Computed values

At the HISS level, GaB₂As₃ (P3m1, No. 156) shows a calculated minimum direct band gap of 1.632 eV.